DFT results

| compound | space group | case | theory | remark | result |
|---|---|---|---|---|---|
| F-43m GaAs containing 8.1×10²⁰ cm⁻³ of Zn_Ga defects (3.7% of Ga sites) | - | periodically repeated neutral dopants, lattice constants fixed at the undoped r2SCAN values, no SOC | r²SCAN | the same calculation in HSE06 missed its lab check | doping-induced increase in optical bandgap 0.437 eV; optical effective mass of holes m*_opt 0.417 m_0; ħω_p 1.64 eV |
| amorphous In-Zn oxide (In:Zn = 1:1) | - | Zn atom (bonded to 4 O; 2.00 Å from the defect) at an O vacancy (charge 0; the missing O was bonded to 2 In and 1 Zn; nearest metals In at 1.7 Å, Zn at 2.0 Å, In at 2.2 Å, In at 3.1 Å and Zn at 3.8 Å) | LAK on r2SCAN geometries | such values missed their lab check; a learned potential made the glass | ⁶⁷Zn NQCC (C_Q) -23.4 MHz |
| dissociative electron ionisation of isolated Mo(PF3)3 (products: Mo(PF3)2, PF3⁺, 2 e⁻) | - | - | ωB97M-V//ωB97X-D3(BJ) | not checked against measurements; a ground state's spin is unsure | 0 K thermochemical threshold energy 13.90 eV |
| Hf3Sb | I-4 | r2SCAN structure | PBEsol + Boltzmann transport with a constant mean free path | the same calculation in r2SCAN missed its lab check; so anisotropic that a polycrystal's value can lie far from the mean | apparent carrier concentration from the magnitude of the mean Hall coefficient at 295 K 1.52 ×10²² cm⁻³; 295 K Hall mobility per nm of MFP 0.921 cm2/V·s |
| an uncharged 180° domain wall in a CuInP2S6-type monolayer of CuInP2S6 | - | started between two rows of mobile ions, two walls per 2 cells | r2SCAN+rVV10 | not checked against measurements; the wall may be at a saddle, and functionals differ widely | domain wall energy (negative if stripe domains are favored) -6.15 meV/Å; max. polar off-centering between DWs divided by the monodomain value 1.01 |
| bare Mo(110) | - | inhibitor layer of HCOOH (bound by HCOOH → CHO2* + ½ H2), 1.54 nm² cell | optB88-vdW//r2SCAN+rVV10 | r2SCAN+rVV10 missed its lab check on layers' densities and losses | coverage-dependent reaction energy per added molecule (0 to 0.7 molecules per nm²) -2.20 eV; coverage-dependent reaction energy per added molecule (0.7 to 1.3 molecules per nm²) -2.27 eV; coverage-dependent reaction energy per added molecule (1.3 to 2 molecules per nm²) -2.12 eV; coverage-dependent reaction energy per added molecule (2 to 2.6 molecules per nm²) -2.24 eV; coverage-dependent reaction energy per added molecule (2.6 to 3.9 molecules per nm²) -2.09 eV; coverage-dependent reaction energy per added molecule (3.9 to 5.2 molecules per nm²) -2.10 eV |
| initially bare bixbyite In2O3(111), after replacing 3.4 O per nm² by 2 Cl each | - | reaction O(surface) + Cl2(g) → 2 Cl(surface) + 1/2 O2(g), 1.78 nm² cell | r2SCAN+rVV10 | not checked against measurements; a rebuilt layer, which a real surface needn't reach | coverage-averaged reaction energy, 0 → this coverage -1.83 eV |
| gaseous TiF | - | name: titanium monofluoride | binary-encounter-Bethe (BEB) theory on Hartree-Fock orbitals with an ωB97M-V threshold | not checked against measurements; Hartree-Fock's electronic state may differ from DFT's | electron-impact TICS at 50 eV 4.84 Å²; electron-impact TICS at 70 eV 5.04 Å²; electron-impact TICS at 100 eV 4.96 Å²; electron-impact TICS at 200 eV 4.15 Å²; electron-impact TICS at 500 eV 2.61 Å²; electron-impact TICS at 1000 eV 1.63 Å² |
| α-cristobalite SiO2(101) with 4.9 single silanols per nm² | - | C atom (in C3H10HfNO2; bonded to 3 H and C) of the adsorbed product of the step O-Hf(NEtMe)2(OH)* + H2O → O-Hf(NEtMe)(OH)2* + HNEtMe (earlier: Hf(NEtMe)4 binds at O-H and loses NEtMe as HNEtMe, then H2O replaces the grafted group's NEtMe with OH, releasing HNEtMe), coverage 0.61 per nm² | PBEsol ΔSCF on r2SCAN+rVV10 geometries | its lab check passed, but had no case like this; the product may have lower forms | EB(C 1s) (adsorbate-free surface E_vac = 0, calibrated to one experimental line) 290.32 eV |
| Si(nPr)Cl3 adsorbed on bare α-MoO3(010) | - | coverage 0.77 × 10¹⁴ cm⁻², molecular state | ωB97M-V//r2SCAN+rVV10 | not checked against measurements | binding energy to the surface (negative if bound) -0.45 eV |
| amorphous sp²-bonded BN | - | reaction B-N + HF → B-F + H-N of one molecule with one B-N bond, lowest found in a search over such bonds | r2SCAN on r2SCAN+rVV10 geometries | barely checked against measurements; the glass is a bond-switching model; probably about 0.2 eV too low, to judge by coupled cluster on molecules; the molecule may have easier ways to react | transition state energy ETS (referenced to the free gas and pristine glass) -0.45 eV |
| a single Cl adatom on monolayer WSe2 | - | - | transition-state theory on r2SCAN+rVV10 | this method missed its lab check on barriers; the prefactor is assumed, and may be tenfold off; only a scale, as the barrier is under 3 kT | surface-diffusion hop rate per path, lowest-barrier direction, 250 °C 6.1e+11 s⁻¹; surface-diffusion hop rate per path, lowest-barrier direction, 400 °C 1.5e+12 s⁻¹ |
| a single Al adatom on graphene | - | - | transition-state theory on PBEsol with r2SCAN+rVV10's prefactor | the same calculation in r2SCAN+rVV10 missed its lab check on barriers; only a scale, as the barrier is under 3 kT | surface-diffusion hop rate per path, lowest-barrier direction, 400 °C 2.1e+11 s⁻¹ |
| the gas-phase dissociative ionization e⁻ + InHEt → InH⁺ + C2H5 + 2 e⁻ | - | - | B2GP-PLYP-D3(BJ)//ωB97X-D3(BJ) | not checked against measurements | 0 K thermochemical threshold energy 8.82 eV |
| polar orthorhombic (Pca21) HfO2 with Mg on 3.12% of the cation sites and compensating vacancies on 1.56% of the O sites | - | (001) film at +2% biaxial strain, one quasi-random Hf31MgO63 cell, single domain, axis 1 the long one and 3 along the polarization as counted from fluorite | PBEsol | not checked against measurements | C44 79 GPa; C55 64 GPa; C66 101 GPa |
| rutile magnesium difluoride | - | F-site N (N_F) | HSE06 | - | nearest-neighbor N-F distance (charge state +3) 1.33 Å; off-centre displacement of the N atom at charge +3 1.64 Å; nearest-neighbor N-F distance (charge state +2) 1.46 Å; off-centre displacement of the N atom at charge +2 1.58 Å; nearest-neighbor N-F distance (charge state +1) 1.49 Å; off-centre displacement of the N atom at charge +1 0.72 Å |